DFT results

compound  symmetry  case  theory  result
TiAuZn2  F-43m  -  r2SCAN+SOC  density of states N(E) averaged over approximately EF ± 0.2 eV 0.454 states/eV per atom; average electron speed at the Fermi level 4.305 10⁵ m/s
MgAu8Al2  P-1, no. 2  neutral magnesium self-interstitial, 33 atoms per supercell, pure elements as reference  SevenNet-l3i5 (machine-learned potential)  formation energy E_f -0.8 eV